Computed values

| Crystal | Symmetry | Method | Remark | Result |
|---|---|---|---|---|
| GaNbO4 | F-43m | HSE06 hybrid DFT | doubtful | hole mass (harmonic mean over directions) 3.642 m_e |
| monoclinic GaAlHgSe2 | No. 12 | DFT (PBEsol) | - | hole mass (harmonic mean over directions) 0.321 m_e; highest zone-centre vibration of the computed cell 394.7 cm⁻¹; energy of mixing from HgGa2Se2 and HgAl2Se2 in the C2/m structure -12.66 meV/atom |
| rhombohedral AlGa2In2N5 | No. 160 | DFT (PBEsol) | - | hole mass (harmonic mean over directions) 0.276 m_e; shear modulus (Hill average) 76.74 GPa; Young's modulus (Hill average) 198.9 GPa; elastic constant C11 281.5 GPa; elastic constant C12 103.3 GPa |
| monoclinic Ga4Cu2As2Se3S | No. 5 | r2SCAN+D3(BJ) | - | hole mass (harmonic mean over directions) 0.175 m_e; energy of mixing from CuGa2AsSe2 and CuGa2AsS2 in the I-4m2 structure 0.228 meV/atom |
| trigonal Al4In2P3Sb3 | No. 156 | r2SCAN meta-GGA | - | hole mass (harmonic mean over directions) 0.246 m_e |
| rhombohedral Sc4ZnP4S | No. 160 | DFT (PBEsol) | - | hole mass (harmonic mean over directions) 2.345 m_e; shear modulus (Hill average) 6.08 GPa; Young's modulus (Hill average) 17.70 GPa; elastic constant C11 76.33 GPa; elastic constant C12 52.78 GPa |
| orthorhombic AlBNAs | No. 38 | AK13 | doubtful | hole mass (harmonic mean over directions) 0.407 m_e |
| tetragonal CdAt2 | No. 122 | DFT (PBEsol) | - | hole mass (harmonic mean over directions) 0.381 m_e; shear modulus (Hill average) 5.04 GPa; Young's modulus (Hill average) 12.83 GPa; elastic constant C11 12.95 GPa; elastic constant C12 5.82 GPa; elastic constant C13 8.41 GPa |